We ran GGA-PBEsol on RbLaCuO3 [Imm2] (at 8 GPa) and found that its maximum distance from La to its first-shell neighbors is 2.652 angstrom and its volumetric change is -6.762 %.
We ran GGA-PBEsol on LaP5 (lanthanum pentaphosphide) [P21/m] ((001) in-plane biaxial strain of -1.5%) (remark: doubtful: this method may have relaxed the cell to another structure than the given one) and found that its maximum distance from La to its first-shell neighbors is 3.202 angstrom and its strain perpendicular to the (001) plane is 0.689 %.
We ran r²SCAN on La4LuSc3O12 [P-1] (-1% uniaxial strain along [001]) and found that its maximum distance from La to its first-shell neighbors is 2.938 angstrom and its ⟨ε⊥⟩ is 0.281 %.
When LaZn2 [Imma] is calculated with r²SCAN, the maximum distance from La to its first-shell neighbors is 3.869 angstrom.
We ran r²SCAN on La-123 (La-123) ((001) in-plane biaxial strain of -1%) and found that its maximum distance from La to its first-shell neighbors is 2.506 angstrom and its strain perpendicular to the (001) plane is 0.834 %.
When Ca3La3Sn2 [Pmmm] (-4.5% biaxial strain in the (001) plane) is calculated with GGA-PBEsol, the maximum distance from La to its first-shell neighbors is 3.568 angstrom and the strain perpendicular to the (001) plane is 3.216 %.
We ran GGA-PBEsol on La2Se2HI [Pmm2] and found that its maximum distance from La to its first-shell neighbors is 2.401 angstrom.
We ran GGA-PBEsol on LaBN2 [P-1] and found that its maximum distance from La to its first-shell neighbors is 3.024 angstrom.
When LaAsTe [Pnma] (+3.6% biaxial strain in the (001) plane) is calculated with r²SCAN, the maximum distance from La to its first-shell neighbors is 3.353 angstrom and the strain perpendicular to the (001) plane is -2.451 %.
When LaSO [Cmce] (under uniaxial strain of +1.5% in the [100] direction) is calculated with GGA-PBEsol, the maximum distance from La to its first-shell neighbors is 2.402 angstrom and the ⟨ε⊥⟩ is -0.373 %.
When La2NiO4 [Fmmm] is calculated with r²SCAN, the maximum distance from La to its first-shell neighbors is 2.786 angstrom.
When La2WO6 [P212121] is calculated with r²SCAN, the maximum distance from La to its first-shell neighbors is 2.686 angstrom.